compound & case & method & remark & change in the electron barrier on polarization switching (pointing away from the electrode minus toward it) [eV] \\
\hline
w-AlN(0001) capacitor (Pt(111) electrodes, shorted, V = 0) & 8 cation planes thick, fcc Pt strained to fit the film, abrupt single-domain model, with 2/3 N added for each outermost cation at its top interface, at the top electrode & RPBE on r²SCAN+rVV10 geometries & the same calculation in r2SCAN+rVV10 missed its lab check; an electrode reconstructed; includes any change in the interface's bonding & 0.52 \\
FE Hf₀.₅Zr₀.₅O₂(111) (Pca2_1) between (111)-oriented platinum plates with no voltage across them & 6 cation planes thick, ordered alloy, fcc Pt strained to fit the film, abrupt single-domain model, polarization counted from cubic fluorite, with Nb in place of all the outermost cations and 1/2 O added for each outermost cation at its top interface, at the top electrode & RPBE on r²SCAN+rVV10 geometries & the same calculation in r2SCAN+rVV10 missed its lab check; an electrode reconstructed; rough, as the potential in the film isn't linear; includes any change in the interface's bonding & 0.02 \\
a shorted capacitor of polar (Pca21) ZrO2 (001) between Ti-ended TiN(111) electrodes & 10 cation planes thick, rock-salt TiN strained to fit the film, abrupt single-domain model, polarization counted from cubic fluorite & r²SCAN+rVV10 & this method missed its lab check; a band edge is near the Fermi level in r2SCAN+rVV10, so carriers may spill into the film; electrons in the film probably pin an interface's barrier; includes any change in the interface's bonding & 0.69 \\